First-principles data

## Ti₄CN₃ (Pmmm), +3% biaxial strain in the (001) plane
DFT-PBEsol results
theoretical Eg: 0.0 eV